DFT results

With PBEsol, we obtain for cation-initiated InAs on GaIn3PAs3 under +1% strain a size of the barrier's strain of 1.65 %.